Calculated properties

Crystal & Symmetry & System & Functional & Remark & Result \\
\hline
AuTe2I & Pmma & - & r²SCAN & doubtful: it includes the strain energy of another functional's geometry & energy of formation -0.18 eV/atom \\
Hg$_6$ZnSeTe$_6$ & R3m, no. 160 & -1% strain applied along the [0001] axis & PBEsol & - & lattice constant a 4.541 Å; lattice constant c 76.94 Å; density 7.664 g/cm³; mean distance to the nearest neighbour 2.752 Å; shortest distance from Zn to its first shell of neighbours 2.622 Å; longest distance from Zn to its first shell of neighbours 2.669 Å \\
3R-CaGe2 & R-3m & - & PBEsol & - & density of states within about 0.2 eV of the Fermi level 0.180 states/eV per atom; mean Fermi velocity 4.577 10⁵ m/s; Drude plasma energy (mean over directions) 2.255 eV; Drude plasma energy (in the basal plane) 1.962 eV; Drude plasma energy (along c) 2.748 eV; resistivity times mean free path, ρλ (mean over directions) 52.43 10⁻¹⁶ Ω m² \\
CsCl-type CuZr & - & - & PBEsol & - & volume 16.8 Å³/atom \\